Calculated properties

With RPBE//r2SCAN+rVV10, we obtain for the etch step *RuOCl2 + *Cl → RuOCl3(g) (the Ru is an adatom, and takes Cl from the terrace) on Ru(0001) with 6.0 Cl per nm² on its terrace (1.01 nm² cell) (remark: not checked against measurements; a structure isn't fully relaxed; its electronic state is in doubt) an activation energy of 0.16 eV and an E_a,rev (from the adsorbed products) of 0.02 eV.
Calculations on the reaction I* + H* → HI(g) (recombinative desorption) at the two atoms of one dimer (Si-I and Ge-H) on Si(001) 2×1 surface without co-adsorbates (in-plane supercell area 2.36 nm²) with RPBE//r2SCAN+rVV10 (remark: r2SCAN+rVV10 missed its lab check on barriers; no saddle was found) yield an activation energy of 1.86 eV.
With RPBE//r2SCAN+rVV10, we obtain for the reaction BH3(g) → BH2* + H* (dissociative adsorption) at the two atoms of one dimer (bare Si and bare Si) on clean silicon (001) surface with a 2×1 reconstruction (in-plane supercell area 2.36 nm²) (remark: r2SCAN+rVV10 missed its lab check on barriers) an activation barrier from the adsorbed state of 0.08 eV, an E_TS − E(separated reactants) of -1.56 eV and a reverse activation energy of 0.05 eV.
Calculations on the etch step SF6(g) → 2 F (each on 2 Hf) + SF4 (on 1 O) (SF6 breaking its S-F bond) on bare (001) surface of monoclinic HfO2 (1.06 nm² slab cell) with r2SCAN+rVV10 (remark: not checked against measurements; the surface is metastable, as it has a lower form) yield an intrinsic activation energy (relative to the adsorbed reactant) of 1.09 eV, an E_TS − E_separated reactants of 0.64 eV, a reverse activation energy of 4.30 eV and a maximum energy climb along the reaction path, from any state to a later one of 1.09 eV.
With HSE06-D3(BJ)//r2SCAN+rVV10 with a ωB97M-V cluster correction, we obtain for the etch step (*O)SiF3 + H(g) → *OH + SiF3(g) (H• breaking the last Si-O back bond, from the O side; once the site has reacted with 2 HF) on (101)-oriented SiO2 in the alpha-cristobalite phase with 4.9 surface F atoms per nm² (A_cell = 1.63 nm²) (remark: r2SCAN+rVV10 missed its lab check on barriers; a lower path may exist; semilocal DFT tends to lower or remove radicals' barriers) an energy barrier from the adsorbed reactants to the transition state of 1.78 eV, an energy of the transition state with respect to the infinitely separated reactants of 1.79 eV, a reverse barrier height measured from the adsorbed product state of 1.21 eV and an overall activation barrier including desorption (largest uphill energy difference from any state to a later one) of 1.79 eV.
With RPBE//r2SCAN+rVV10, we obtain for the reaction OH* + MeSO3H → O3SMe* + H2O (surface group's replacement) on hydroxylated rutile-phase SnO2(110) bearing 4.7 terminal and 4.7 bridging OH groups per nm² (in-plane supercell area 1.29 nm²) (remark: not checked against measurements; sensitive to the slab's thickness) an energy barrier measured from an intermediate of 0.75 eV, an E_TS − E(separated reactants) of 0.56 eV, an activation energy of the reverse reaction starting from the adsorbed products of 0.86 eV and an overall barrier height, largest energy difference between any state and a later, higher one, counting desorption of 0.75 eV.
Calculations on the reaction PH3 → PH2* + H* on amorphous Al2O3 with 7.2 OH per nm² (1.11 nm² cell) with rev-vdW-DF2//r2SCAN+rVV10 (remark: r2SCAN+rVV10 missed its lab check on barriers; includes a surface proton's move; one patch of a glass that a learned potential made; the slab has a lower form) yield an E_a from the adsorbed state of 2.24 eV.
Calculations on the reaction O-H* + Ru(dmbd)(CO)3 → O-Ru(CO)3(dmbd·H)* (Ru(dmbd)(CO)3 = tricarbonyl(2,3-dimethylbutadiene)ruthenium) on β-Si3N4(0001) with 6.0 OH/nm² and 6.0 NH/nm² (in-plane cell area 1.50 nm²) with optB88-vdW//r2SCAN+rVV10 (remark: r2SCAN+rVV10 missed its lab check on barriers; the saddle may be that of another motion; the slab has a lower form) yield an E_a from the adsorbed state of 1.18 eV and an energy of the transition state with respect to the separated reactants of 0.38 eV.
With rev-vdW-DF2//r2SCAN+rVV10, we obtain for the reaction Hf(NMe2)4 → C8H23HfN4* + H* (by C-H scission; Hf(NMe2)4 = tetrakis(dimethylamido)hafnium) at a full inhibitor layer of CF3COOH (bound by CF3COOH → C2OF3* + O* + ½ H2; 3.4 per nm²), less one molecule per cell, on clean W(110) (in-plane cell area 1.48 nm²) (remark: not checked against measurements; the adsorbed precursor is ionized, so this holds only at about one per cell) an E_a from the adsorbed state of 0.24 eV.
With rev-vdW-DF2//r2SCAN+rVV10, we obtain for the reaction MoO2Cl2 → MoOCl2* + O* on clean NiAl(110) (in-plane cell area 0.92 nm²) (remark: r2SCAN+rVV10 missed its lab check on barriers; a structure isn't fully relaxed; other bonds change too) an E_a from the adsorbed state of 0.74 eV.
With RPBE//r2SCAN+rVV10, we obtain for the reaction pyridine → C5H4N* + H* (by C-H scission) on clean Mo(110) (in-plane cell area 1.12 nm²) (remark: r2SCAN+rVV10 missed its lab check on barriers) an E_a from the adsorbed state of 0.80 eV and an energy of the transition state with respect to the separated reactants of -0.49 eV.
Calculations on the reaction AsH3(g) → AsH2* + H* (dissociative adsorption; AsH2 goes to the Ga atom and H to the P atom) at two bonded surface atoms (bare Ga and bare P) on clean GaP(110) surface (A_cell = 1.25 nm²) with RPBE//r2SCAN+rVV10 (remark: r2SCAN+rVV10 missed its lab check on barriers) yield an E_a (from the adsorbed state) of 1.05 eV, a barrier height measured from the separated reactants of 0.96 eV and a reverse activation energy of 1.35 eV.
Calculations on the etch step *NbF4 + *F → NbF5(g) (the Nb is an adatom, and takes F from the terrace) on F-covered Nb(110) (3.3 F atoms per nm² on the terrace) (1.23 nm² slab cell) with rev-vdW-DF2//r2SCAN+rVV10 (remark: not checked against measurements; no saddle was found) yield an activation energy of 3.38 eV.